First-principles data

We ran r2SCAN on CoPdNi2Si8 (Cm) (+0.8% biaxial strain in the (001) plane) and found that its average volume per atom is 13.6 Å³/atom.